hexagonal NbFeAs2Cl2 (#187), spin-restricted | PBEsol | D(E) averaged from about 0.4 eV below to about 0.4 eV above EF 0.561 states/eV per atom